Calculated properties

We ran r²SCAN on SrPdF6 [R-3] (remark: has imaginary modes) and found that its min. phonon freq. (imag. as negative) is -25 cm⁻¹, its maximum phonon frequency is 653 cm⁻¹ and its maximum longitudinal phonon frequency at the Gamma point is 653 cm⁻¹.
When the copper magnesium oxide CuMg3O4 [No. 221] is calculated with r²SCAN (remark: has imaginary modes), the min. phonon freq. (imag. as negative) is -375 cm⁻¹.